Calculated properties

We ran DFT-HSE06 on cubic CdPd2Cu (No. 225) and found that its ν (Hill average) is 0.356.
When monoclinic TiTaWMo (No. 6) is calculated with DFT-PBEsol, the ν (Hill average) is 0.357, the polycrystalline longitudinal sound velocity is 4.912 km/s, the vt (polycrystal) is 2.318 km/s and the Debye temperature derived from elastic moduli is 308.0 K.
We ran DFT-PBEsol on cubic ZnIr2Te4 (No. 227) and found that its ν (Hill average) is 0.305, its polycrystalline longitudinal sound velocity is 3.757 km/s, its vt (polycrystal) is 1.991 km/s and its Debye temperature derived from elastic moduli is 226.7 K.
When Ta2MnFeRu4 (I4/mmm) is calculated with DFT-r2SCAN, the ν (Hill average) is 0.295, the polycrystalline longitudinal sound velocity is 5.644 km/s, the vt (polycrystal) is 3.045 km/s and the Debye temperature derived from elastic moduli is 413.9 K.
We ran DFT-r2SCAN on cubic TiRuIrIn (No. 216) and found that its ν (Hill average) is 0.292, its polycrystalline longitudinal sound velocity is 5.498 km/s, its vt (polycrystal) is 2.982 km/s and its Debye temperature derived from elastic moduli is 397.0 K.
We ran DFT-PBEsol on orthorhombic TiVO4 (No. 30) and found that its ν (Hill average) is 0.328, its polycrystalline longitudinal sound velocity is 8.765 km/s, its vt (polycrystal) is 4.437 km/s and its Debye temperature derived from elastic moduli is 691.2 K.
We ran DFT-PBEsol on orthorhombic ordered LaZn0.5Cd0.5 (No. 25) and found that its ν (Hill average) is 0.256, its polycrystalline longitudinal sound velocity is 2.967 km/s, its vt (polycrystal) is 1.700 km/s and its Debye temperature derived from elastic moduli is 189.8 K.
When cubic Rb2NbMnF6 (No. 225) is calculated with DFT-PBEsol, the ν (Hill average) is 0.404, the polycrystalline longitudinal sound velocity is 4.403 km/s, the vt (polycrystal) is 1.766 km/s and the Debye temperature derived from elastic moduli is 238.2 K.